| Formula | Symmetry | Case | Method | Remark | Result | experiment |
|---|---|---|---|---|---|---|
| rutile GeO2 | P42/mnm | P on Ge's site, charge +1, no free-carrier scattering, averaged over directions | HSE06 (partly with r2SCAN force constants) + T-matrix and Boltzmann transport | the same calculation in r2SCAN missed its lab check on dopants that give free carriers; the defect's scattering is probably a little low | lattice heat conductivity for 1 × 10¹⁷ defects per cubic centimetre at 300 K 52.5 W m-1 K-1; 300 K lattice thermal conductivity at a defect density of 1E18 cm-3 52.4 W m-1 K-1; lattice thermal conductivity κ_l (300 K, 1e19 defects/cm³) 51.7 W m-1 K-1; lattice contribution to the thermal conductivity at 300 K with 1 × 10²⁰ defects per cm³ 46.3 W m-1 K-1; phonon thermal conductivity at 300 K and a defect density of 1 × 10²¹ cm⁻³ 28.6 W m-1 K-1 | - |
| 3C-carborundum | F-43m | silicon vacancies, charge state +2, free-carrier scattering neglected | HSE06 (partly with r2SCAN force constants) + T-matrix and Boltzmann transport | the same calculation in r2SCAN missed its lab check on dopants that give free carriers; the defect's scattering is probably a little low; may not be converged in the phonon mesh; the change in the bonds probably reaches beyond the atoms calculated; rough, as it's largely extrapolated to long waves; rough, as its electronic state depends on the k-points; a lower structure may have been missed; this charge state may not be the stable one | phonon thermal conductivity at 300 K and a defect density of 1 × 10²¹ cm⁻³ 58.7 W m-1 K-1 | - |
| diamond (carbon) | - | La_C, charge state +1, free-carrier scattering neglected | PBEsol (partly with r2SCAN force constants) + T-matrix and Boltzmann transport | the same calculation in r2SCAN missed its lab check on dopants that give free carriers; from a small supercell, whose images affect the defect strongly | lattice heat conductivity for 1 × 10¹⁷ defects per cubic centimetre at 300 K 2280 W m-1 K-1; 300 K lattice thermal conductivity at a defect density of 1E18 cm-3 2060 W m-1 K-1; lattice thermal conductivity κ_l (300 K, 1e19 defects/cm³) 1270 W m-1 K-1; lattice contribution to the thermal conductivity at 300 K with 1 × 10²⁰ defects per cm³ 372 W m-1 K-1 | - |
| wurtzite AlN | P63mc | Se on N's site, charge -1, no free-carrier scattering, 1e20 defects/cm³, averaged over directions | r2SCAN + T-matrix and Boltzmann transport | this method missed its lab check on dopants that give free carriers | lattice thermal conductivity at 300 K with defect scattering from the mass difference only 161 W m-1 K-1 | - |
| wurtzite beryllium monoxide | - | - | PBEsol (partly with r2SCAN force constants) + Boltzmann transport (3- and 4-phonon and isotope scattering) | not checked against measurements | κ_L (⊥ c, 300 K) 367 W m-1 K-1; lattice thermal conductivity along the c axis at 300 K 379 W m-1 K-1 | thermal conductivity 240 W/(m K) (substrate ceramic) |
| zinc-blende InP | F-43m | V on In's site, neutral, 2 unpaired electrons | r2SCAN + T-matrix and Boltzmann transport | this method missed its lab check; leaves out scattering by the defect's spin or reorientation | lattice heat conductivity for 1 × 10¹⁷ defects per cubic centimetre at 300 K 64.1 W m-1 K-1; 300 K lattice thermal conductivity at a defect density of 1E18 cm-3 63.3 W m-1 K-1; lattice thermal conductivity κ_l (300 K, 1e19 defects/cm³) 57.0 W m-1 K-1; lattice contribution to the thermal conductivity at 300 K with 1 × 10²⁰ defects per cm³ 34.0 W m-1 K-1; phonon thermal conductivity at 300 K and a defect density of 1 × 10²¹ cm⁻³ 14.1 W m-1 K-1 | - |
| alpha-aluminum(III) oxide | - | Fe_i, +2 charge state, 1 × 10²⁰ defects per cm³, excluding phonon scattering by free carriers | PBEsol (partly with r2SCAN force constants) + T-matrix and Boltzmann transport | the same calculation in r2SCAN missed its lab check on dopants that give free carriers; the defect's scattering is probably a little low | κ_L (⊥ c, 300 K) 28.6 W m-1 K-1; lattice thermal conductivity along the c axis at 300 K 29.1 W m-1 K-1 | - |
| bixbyite diindium trioxide | - | As_In, indium site of S6 point symmetry, charge q = +2, scattering from mobile carriers omitted, [defect] = 1 × 10²⁶ m⁻³ | HSE06 (partly with r2SCAN force constants) + T-matrix and Boltzmann transport | the same calculation in r2SCAN missed its lab check on dopants that give free carriers; the defect's scattering is probably a little low | LTC at 300 K with a 20 nm boundary MFP 3.50 W m-1 K-1; LTC at 300 K with a 100 nm boundary MFP 5.72 W m-1 K-1; LTC at 300 K with a 1000 nm boundary MFP 9.49 W m-1 K-1 | - |
| BN | F-43m | As on N's site, neutral, 1e20 defects/cm³ | HSE06 (partly with r2SCAN force constants) + T-matrix and Boltzmann transport | the same calculation in r2SCAN missed its lab check | LTC at 300 K with a 20 nm boundary MFP 56.4 W m-1 K-1; LTC at 300 K with a 100 nm boundary MFP 133 W m-1 K-1; LTC at 300 K with a 1000 nm boundary MFP 226 W m-1 K-1 | - |
| magnesium monoxide | - | Pt_Mg, charge state +2, free-carrier scattering neglected | r2SCAN + T-matrix and Boltzmann transport | this method missed its lab check on dopants that give free carriers; the defect's scattering is probably a little low | lattice heat conductivity for 1 × 10¹⁷ defects per cubic centimetre at 300 K 53.7 W m-1 K-1; 300 K lattice thermal conductivity at a defect density of 1E18 cm-3 53.4 W m-1 K-1; lattice thermal conductivity κ_l (300 K, 1e19 defects/cm³) 50.2 W m-1 K-1; lattice contribution to the thermal conductivity at 300 K with 1 × 10²⁰ defects per cm³ 35.7 W m-1 K-1; phonon thermal conductivity at 300 K and a defect density of 1 × 10²¹ cm⁻³ 13.2 W m-1 K-1 | - |
| ZnInGaO4 | R3m | Fe on Zn's site, ordered model, charge +2, 4 unpaired electrons, no free-carrier scattering, 1e20 defects/cm³ | PBEsol (partly with r2SCAN force constants) + T-matrix and Boltzmann transport | the same calculation in r2SCAN missed its lab check on dopants that give free carriers; the defect's scattering is probably a little low; leaves out scattering by the defect's spin or reorientation; the real, disordered material conducts heat much less well | κ_L (⊥ c, 300 K) 20.5 W m-1 K-1; lattice thermal conductivity along the c axis at 300 K 16.1 W m-1 K-1 | - |
| β-gallium sesquioxide | - | N_O, N off-center from the threefold O site adjoining two tetrahedrally coordinated Ga, charge state +1, at 1×10²⁰ defects cm⁻³, direction-averaged, excluding scattering by free carriers | HSE06 (partly with r2SCAN force constants) + T-matrix and Boltzmann transport | the same calculation in r2SCAN missed its lab check on dopants that give free carriers; the defect's scattering is probably a little low | LTC at 300 K with a 20 nm boundary MFP 5.10 W m-1 K-1; LTC at 300 K with a 100 nm boundary MFP 8.06 W m-1 K-1; LTC at 300 K with a 1000 nm boundary MFP 12.2 W m-1 K-1 | - |
| gallium monoarsenide | - | Se_As, +1 charge state, 1 × 10²⁰ defects per cm³, excluding phonon scattering by free carriers | r2SCAN + T-matrix and Boltzmann transport | this method missed its lab check on dopants that give free carriers; the defect's scattering is probably a little low | LTC at 300 K with a 20 nm boundary MFP 6.68 W m-1 K-1; LTC at 300 K with a 100 nm boundary MFP 14.9 W m-1 K-1; LTC at 300 K with a 1000 nm boundary MFP 27.8 W m-1 K-1 | - |
| indium monoarsenide | - | Sn_As, -1 charge state, 1 × 10²⁰ defects per cm³, excluding phonon scattering by free carriers | HSE06 (partly with r2SCAN force constants) + T-matrix and Boltzmann transport | the same calculation in r2SCAN missed its lab check on dopants that give free carriers; the defect's scattering is probably a little low | lattice thermal conductivity at 300 K with defect scattering from force-constant changes only 21.2 W m-1 K-1 | - |